First-principles data

## Cd₂SeTe (P3m1), pressurized to 2 GPa
DFT (PBEsol) results
volume per atom: 30.2 Å3/atom